{"formula": "AgInMg2Se4", "sg": "I-42m", "case": "Au-for-Mg substitution (Au(Mg)), with 10% gold", "xc": "r2SCAN meta-GGA", "total spin magnetic moment of the cell [Bohr magnetons]": 1, "maximum atom-resolved spin moment [Bohr magnetons]": 0.220}
{"formula": "YCuO3", "sg": "Pbcm", "case": "N substituting for O (next to 2 Cu), 1 in 24", "xc": "TM", "total spin magnetic moment of the cell [Bohr magnetons]": 1.003, "maximum atom-resolved spin moment [Bohr magnetons]": 0.524}
{"formula": "haydeeite (Cl2Cu3H6MgO6)", "case": "P-for-O substitution (P(O)), 1/18 substitution", "xc": "N12", "total spin magnetic moment of the cell [Bohr magnetons]": 5.986, "maximum atom-resolved spin moment [Bohr magnetons]": 0.565}
{"formula": "MgO3Pt", "sg": "R3c", "case": "Cu-for-Mg substitution (Cu(Mg)), 1/8 substitution", "xc": "DFT (PBEsol)", "total spin magnetic moment of the cell [Bohr magnetons]": 1.002, "maximum atom-resolved spin moment [Bohr magnetons]": 0.580}
{"formula": "AsO6Sr2Y", "sg": "R-3", "case": "Si-for-As substitution (Si(As)), 1/4 substitution", "xc": "AK13", "total spin magnetic moment of the cell [Bohr magnetons]": 1.003, "maximum atom-resolved spin moment [Bohr magnetons]": 0.119}
{"formula": "AlLiO6Si2", "sg": "C222", "case": "Hg-for-Al substitution (Hg(Al)), 1/4 substitution", "xc": "r2SCAN meta-GGA", "total spin magnetic moment of the cell [Bohr magnetons]": 1, "maximum atom-resolved spin moment [Bohr magnetons]": 0.218}
{"formula": "ordered Mg0.5Zn0.5Se", "sg": "Cm", "case": "neutral Zn vacancy (V(Zn)) (site 3 of 3), 24 atoms per supercell", "xc": "DFT (PBEsol)", "remark": "doubtful: it relaxed to a cell whose proportions differ from the given one's by over 8%", "total spin magnetic moment of the cell [Bohr magnetons]": 1.444, "maximum atom-resolved spin moment [Bohr magnetons]": 0.214}
{"formula": "K3CrO8", "sg": "I-42m", "case": "Cs substituting for K (12-fold site), 1 in 6", "xc": "r2SCAN+rVV10", "total spin magnetic moment of the cell [Bohr magnetons]": 2, "maximum atom-resolved spin moment [Bohr magnetons]": 1.114}
{"formula": "IrO6Sr3", "sg": "R-3", "case": "Cl-for-O substitution (Cl(O)) (site 1 of 2), 1/24 substitution", "xc": "mBEEF", "remark": "not the ground state", "total spin magnetic moment of the cell [Bohr magnetons]": 11, "maximum atom-resolved spin moment [Bohr magnetons]": 1.593}
{"formula": "ordered HfS0.75Se1.25", "sg": "P3m1", "case": "Sb-for-Se substitution (Sb(Se)) (site 4 of 5), 1/20 substitution", "xc": "DFT-LDA", "remark": "doubtful: the moment doesn't fit the electron count, so bands are partly filled on this k-mesh", "total spin magnetic moment of the cell [Bohr magnetons]": 0.560, "maximum atom-resolved spin moment [Bohr magnetons]": 0.251}
{"formula": "MgPbSSe", "sg": "P-6m2", "case": "neutral Pb-on-Se antisite, 32-atom cell", "xc": "mTASK", "remark": "doubtful", "total spin magnetic moment of the cell [Bohr magnetons]": 2.017, "maximum atom-resolved spin moment [Bohr magnetons]": 0.490}
{"formula": "Co6CuNi7", "sg": "P3m1", "case": "Ag-for-Ni substitution (Ag(Ni)) (site 6 of 7), with 14.3% silver", "xc": "v2-sregTM", "remark": "doubtful", "total spin magnetic moment of the cell [Bohr magnetons]": 14.23}
{"formula": "AlClS", "sg": "P21/m", "case": "neutral S on the Cl site (S(Cl)), 48 atoms per supercell", "xc": "rVV10", "total spin magnetic moment of the cell [Bohr magnetons]": 1, "maximum atom-resolved spin moment [Bohr magnetons]": 0.533}
{"formula": "InAl2N3", "sg": "R3", "case": "neutral N vacancy (site 4 of 4), 24-atom cell", "xc": "DFT-LDA", "remark": "doubtful", "total spin magnetic moment of the cell [Bohr magnetons]": 0.000, "maximum atom-resolved spin moment [Bohr magnetons]": 0.000}
{"formula": "chalcopyrite CdP2Si", "case": "Gd-for-Cd substitution (Gd(Cd)), 1/8 substitution", "xc": "r2SCAN meta-GGA", "remark": "doubtful", "total spin magnetic moment of the cell [Bohr magnetons]": 7.778, "maximum atom-resolved spin moment [Bohr magnetons]": 7.173}
{"formula": "CGaMnTi", "sg": "P63mc", "case": "neutral native Mn interstitial (Mn(i)), 32 atoms per supercell", "xc": "DFT (PBEsol)", "remark": "doubtful", "total spin magnetic moment of the cell [Bohr magnetons]": 7.814}
{"formula": "AgAlHg2Te4", "sg": "I-42m", "case": "Au-for-Hg substitution (Au(Hg)), 1/8 substitution", "xc": "TASK", "remark": "doubtful", "total spin magnetic moment of the cell [Bohr magnetons]": 0.256, "maximum atom-resolved spin moment [Bohr magnetons]": 0.039}
{"formula": "Ge2O8ScTa", "sg": "I-4m2", "case": "neutral H interstitial (H(i)), 24 atoms per supercell", "xc": "DFT-LDA", "total spin magnetic moment of the cell [Bohr magnetons]": 0.972}
{"formula": "cubic Hf3N4", "case": "Mn-for-Hf substitution (Mn(Hf)), with 16.7% manganese", "xc": "r2SCAN meta-GGA", "total spin magnetic moment of the cell [Bohr magnetons]": 3, "maximum atom-resolved spin moment [Bohr magnetons]": 2.858}
{"formula": "ZrV2O7", "sg": "Pa-3", "case": "Ru substituting for V, 1 in 8", "xc": "r2SCAN meta-GGA", "total spin magnetic moment of the cell [Bohr magnetons]": 1, "maximum atom-resolved spin moment [Bohr magnetons]": 0.470}
{"formula": "C3CsN3NiS3", "sg": "P21/c", "case": "neutral C vacancy (V(C)) (site 3 of 3), 44 atoms per supercell", "xc": "DFT (PBEsol)", "total spin magnetic moment of the cell [Bohr magnetons]": 6, "maximum atom-resolved spin moment [Bohr magnetons]": 1.420}
{"formula": "MgO10P2V2", "sg": "C2/m", "case": "Al-for-vanadium substitution (Al(V)), 1/6 substitution", "xc": "BEEF-vdW", "total spin magnetic moment of the cell [Bohr magnetons]": 4, "maximum atom-resolved spin moment [Bohr magnetons]": 0.981}
{"formula": "Cd2SeTe2Zn", "sg": "P3m1", "case": "Br-for-Se substitution (Br(Se)) (next to 3 Cd and 1 Zn), 1/6 substitution", "xc": "r2SCAN meta-GGA", "remark": "doubtful", "total spin magnetic moment of the cell [Bohr magnetons]": 0.387, "maximum atom-resolved spin moment [Bohr magnetons]": 0.026}
{"formula": "HfGeO4", "sg": "C2/c", "case": "Ta substituting for Hf, 1 in 4", "xc": "PBEsol+SOC", "total spin magnetic moment of the cell [Bohr magnetons]": 0.989, "maximum atom-resolved spin moment [Bohr magnetons]": 0.674, "maximum on-site orbital magnetic moment (absolute value) [Bohr magnetons]": 0.194}